First-principles data

According to DFT-HSE06, MgAl2SiO6 (R-3, rhombohedral) has a calculated band gap of 7.7 eV.